Computed values

1. amorphous mixed oxide of indium, gallium and zinc in the atomic proportions 1:3:2, O atom (bonded to 1 Ga and 3 Zn; 2.73 Å from the defect) at an O vacancy holding two H (charge +2; as one H on metal and a hydroxyl; the missing O was bonded to 1 Ga and 3 Zn; nearest metals Zn at 1.8 Å, Zn at 1.9 Å, Ga at 2.2 Å, Zn at 2.9 Å and Ga at 3.3 Å): LAK on r2SCAN geometries (remark: such values missed their lab check; a learned potential made the glass) ¹⁷O C_Q 2.91 MHz
2. amorphous mixed oxide of indium, gallium and zinc in the atomic proportions 1:3:6, O atom (bonded to 1 In, 1 Ga and 2 Zn; 3.04 Å from the defect) at an O vacancy holding two H (charge 0; as two H on metals; the missing O was bonded to 1 Ga and 3 Zn; nearest metals Ga at 1.6 Å, Zn at 2.1 Å, Zn at 2.2 Å, Zn at 2.7 Å and Zn at 3.4 Å): LAK on r2SCAN geometries (remark: such values missed their lab check; a learned potential made the glass; the sign means little, as η is near 1) ¹⁷O C_Q -2.47 MHz
3. amorphous mixed oxide of indium, gallium and zinc in the atomic proportions 1:4:1, O atom (bonded to 3 Ga and 1 Zn; 2.79 Å from the defect) at an O vacancy holding one H (charge +1; as H on metal; the missing O was bonded to 1 In, 1 Ga and 1 Zn; nearest metals Ga at 2.1 Å, Zn at 2.1 Å, In at 2.7 Å, Ga at 2.7 Å and Zn at 3.1 Å): LAK on r2SCAN geometries (remark: such values missed their lab check; a learned potential made the glass; the sign means little, as η is near 1) ¹⁷O C_Q -1.89 MHz
4. amorphous In-Zn oxide (In:Zn = 5:1), O atom (bonded to 4 In; 3.64 Å from the defect) at interstitial H (charge -1; as a hydroxyl; nearest metals Zn at 2.4 Å, In at 2.6 Å, In at 2.9 Å, In at 3.0 Å and In at 3.0 Å): LAK on r2SCAN geometries (remark: such values missed their lab check; a learned potential made the glass; the structure isn't a minimum in HSE06; it may ionize in a larger cell; metals trap two of the electrons, and in HSE06 such forms are almost never as stable as charge +1; includes a lasting rearrangement of the glass) ¹⁷O C_Q 0.73 MHz